DFT results

compound, symmetry, method, remark, result, lab value
PbCdS2, #38, r²SCAN+rVV10, -, density 6.739 g/cm³; mean nearest-neighbour (NN) spacing 2.677 Å; lattice parameter along the a axis 4.079 Å; lattice parameter b 3.924 Å; lattice constant c 11.81 Å; first-shell ⟨d⟩ at the Cd site 2.518 Å, -
CoPt, #51, r2SCAN, not the ground state, density 15.69 g/cm³; mean nearest-neighbour (NN) spacing 2.604 Å; lattice parameter along the a axis 4.303 Å; lattice parameter b 2.699 Å; lattice constant c 4.630 Å; average nearest-neighbor distance at the 12-coordinate Co site 2.661 Å, CoPt (P4/mmm): density = 15.5 g/cm³ (permanent magnet grade)